First-principles data

WC predicts that calcium iridium boride (Ca$_2$IrB) (R3m) has a density of states within about 0.4 eV of the Fermi level of 0.620 states/eV per atom.
DFT-r2SCAN predicts that a neutral vacancy on the cobalt sublattice (site 3 of 4) in manganese cobalt gallium silicide (Mn$_4$Co$_8$GaSi$_3$) (R$\bar{3}$m) (48-atom simulation cell) has a density of states within about 0.4 eV of the Fermi level of 0.421 states/eV per atom, a spin polarisation near the Fermi level of 41.46 %, a net spin moment of the cell of 58.1 μB and a largest spin moment on one atom of 3.301 μB.
vdW-DF2 gives BaSrAl$_4$ intermetallic (F$\bar{4}$3m) a density of states within about 0.4 eV of the Fermi level of 0.543 states/eV per atom.
r²SCAN+SOC gives SrZnSn$_2$ intermetallic (P2$_1$/m) a density of states within about 0.4 eV of the Fermi level of 0.231 states/eV per atom.
DFT (LDA) gives an osmium dopant on an iron site (next to 8 Fe) in D03 Fe$_3$Ga (Fm$\bar{3}$m) (1 in every 24 substituted) a density of states within about 0.4 eV of the Fermi level of 1.109 states/eV per atom, a spin polarisation near the Fermi level of -23.26 %, a net spin moment of the cell of 46.62 μB and a largest spin moment on one atom of 2.369 μB.
DFT-r2SCAN predicts that a neutral vacancy on the nitrogen sublattice in hafnium tin nitride (Hf$_3$SnN$_2$) (P6$_3$/mmc) (36-atom simulation cell) has a density of states within about 0.4 eV of the Fermi level of 0.299 states/eV per atom.
DFT-PBEsol gives Ti substituting for Nb in NbCo7 (Fm-3m) (1 in 4) a density of states within about 0.4 eV of the Fermi level of 1.229 states/eV per atom, a spin polarisation near the Fermi level of -37.07 %, a net spin moment of the cell of 32.99 μB and a largest spin moment on one atom of 1.670 μB.
OFR2 predicts that MgYAg$_2$ intermetallic (P4/mmm) has a density of states within about 0.4 eV of the Fermi level of 0.580 states/eV per atom.
DFT-r2SCAN predicts that neutral tin on the silicon site (site 2 of 7) in GeSi$_7$C$_7$Sn (Cm) (48-atom simulation cell) has a density of states within about 0.4 eV of the Fermi level of 0.072 states/eV per atom.
DFT-PBEsol gives Fe2Pt (Fd-3m) a density of states within about 0.4 eV of the Fermi level of 0.872 states/eV per atom, a spin polarisation near the Fermi level of -3.12 % and a largest spin moment on one atom of 2.259 μB.
r²SCAN+rVV10 gives GeSi$_7$C$_2$ (P1) a density of states within about 0.4 eV of the Fermi level of 0.045 states/eV per atom.
r²SCAN+rVV10 gives neutral cobalt on the nickel site in Zr$_4$CoNi intermetallic (I422) (24-atom simulation cell) a density of states within about 0.4 eV of the Fermi level of 1.131 states/eV per atom.
DFT-PBEsol predicts that a neutral native molybdenum interstitial in calcium molybdenum oxide (Ca$_6$MoO$_8$) (Fm$\bar{3}$m) (30-atom simulation cell) has a density of states within about 0.4 eV of the Fermi level of 0.113 states/eV per atom, a spin polarisation near the Fermi level of 6.80 %, a net spin moment of the cell of 3.806 μB and a largest spin moment on one atom of 1.641 μB.
DFT-r2SCAN predicts that strontium scandium titanium oxide (Sr$_2$ScTiO$_6$) (C2/m) (remark: doubtful) has a density of states within about 0.4 eV of the Fermi level of 0.488 states/eV per atom.
SG4 predicts that V substituting for W in ZnWN2 (P63mc) (1 in 8) has a density of states within about 0.4 eV of the Fermi level of 0.091 states/eV per atom.
DFT-HSE06 gives an iridium dopant on a zirconium site in AlB2-type zirconium diboride (1 in every 8 substituted) a density of states within about 0.4 eV of the Fermi level of 0.190 states/eV per atom.
DFT-HSE06 predicts that a neutral vacancy on the indium sublattice (10-fold site) in Pd$_{11}$Au$_4$In$_9$ intermetallic (Cmmm) (48-atom simulation cell) has a density of states within about 0.4 eV of the Fermi level of 0.293 states/eV per atom.
DFT-PBEsol gives La3Y2GaSe4 (Cm) a density of states within about 0.4 eV of the Fermi level of 0.450 states/eV per atom and an energy of mixing from La5GaSe4 and Y5GaSe4 in the I4/m structure of 17.45 meV/atom.
DFT-PBEsol predicts that a niobium dopant on a vanadium site in V$_2$WFe intermetallic (Fm$\bar{3}$m) (1 in every 16 substituted) has a density of states within about 0.4 eV of the Fermi level of 0.856 states/eV per atom.
r²SCAN+SOC predicts that a gallium dopant on a germanium site (site 3 of 3) in lanthanum platinum silver germanide (La$_2$Pt$_3$AgGe$_4$) (C222) (1 in every 12 substituted) has a density of states within about 0.4 eV of the Fermi level of 0.441 states/eV per atom.
DFT-PBEsol predicts that a manganese dopant on a cobalt site in tantalum cobalt silicide (Ta$_2$CoSi$_2$) (C2/m) (1 in every 6 substituted) has a density of states within about 0.4 eV of the Fermi level of 0.537 states/eV per atom.
DFT-HSE06 predicts that Mo2Mn2VCo (C2/m) has a density of states within about 0.4 eV of the Fermi level of 0.632 states/eV per atom, a shear modulus (Hill average) of 103.6 GPa, a Young's modulus (Hill average) of 277.7 GPa, a Poisson's ratio (Hill average) of 0.340, a longitudinal speed of sound in a polycrystal of 6.784 km/s and a transverse speed of sound in a polycrystal of 3.339 km/s.
LDA (VWN) gives V$_4$MoRh$_5$ intermetallic (P4/mmm) a density of states within about 0.4 eV of the Fermi level of 1.030 states/eV per atom.
DFT-r2SCAN gives La$_4$Ga$_3$Al intermetallic (Pmm2) a density of states within about 0.4 eV of the Fermi level of 0.908 states/eV per atom.
r²SCAN+SOC gives a gallium dopant on a boron site in platinum boride (Pt$_3$B) (P222$_1$) (1 in every 8 substituted) a density of states within about 0.4 eV of the Fermi level of 0.481 states/eV per atom.
DFT-PBEsol gives a neutral vacancy on the iron sublattice (site 1 of 2) in LaFe intermetallic (P6$_3$/mmc) (32-atom simulation cell) a density of states within about 0.4 eV of the Fermi level of 1.269 states/eV per atom, a spin polarisation near the Fermi level of -8.84 %, a net spin moment of the cell of 16.48 μB and a largest spin moment on one atom of 1.445 μB.
DFT-r2SCAN predicts that LaAuBi$_2$ intermetallic (P4/nmm) has a density of states within about 0.4 eV of the Fermi level of 0.380 states/eV per atom.
DFT-HSE06 predicts that Cd substituting for Mg in Mg3Ir2CuIn3 (P-62m) (1 in 9) has a density of states within about 0.4 eV of the Fermi level of 0.329 states/eV per atom.
BEEF-vdW predicts that Ni substituting for Fe in Sc2FeCo3 (R-3m) (1 in 4) has a density of states within about 0.4 eV of the Fermi level of 1.059 states/eV per atom, a spin polarisation near the Fermi level of -43.47 %, a net spin moment of the cell of 16.33 μB and a largest spin moment on one atom of 2.210 μB.
DFT-PBEsol predicts that Hg2SnGeAs4 (Fmm2) has a density of states within about 0.4 eV of the Fermi level of 0.208 states/eV per atom.
PBEsol+SOC predicts that titanium tantalum oxide (TiTaO$_4$) (P2/c) has a density of states within about 0.4 eV of the Fermi level of 0.422 states/eV per atom, a largest spin moment on one atom of 0.759 μB and a largest orbital moment on one atom, in size of 0.021 μB.
BEEF-vdW gives an antimony dopant on a silicon site (site 2 of 3) in yttrium ruthenium iridium silicide (Y$_2$RuIr$_3$Si$_4$) (C222) (1 in every 12 substituted) a density of states within about 0.4 eV of the Fermi level of 0.472 states/eV per atom.